La3 Mg3 Pt2 Zn1 (P-62m) by SCAN -> calculated energy gap 0.00 eV